| compound | case | method | result |
|---|---|---|---|
| the gas-phase silylation Ir(EtCp)(cod) + SiH4 → Ir(SiH3)(cod) + EtCpH | EtCpH: 1-ethylcyclopentadiene, cod: 1,5-cyclooctadiene | ωB97X-D3(BJ) | entropy of the singlet transition state for step 2 of 2 relative to the separated reactants at 298 K and 1 bar -156.5 J/(mol K); zero-point correction to the barrier measured from the separated reactants for step 2 of 2 on the singlet pathway 4.0 kJ/mol |
| gas-phase formation of WHCl5 and AlH2Cl from WCl6 and AlH3 via ligand exchange | - | ωB97X-D3(BJ) | transition-state entropy at 298 K and 1 bar (relative to the separated reactants, singlet path) -127.4 J/(mol K); zero-point contribution to the transition-state enthalpy (relative to the separated reactants, singlet path) 7.8 kJ/mol |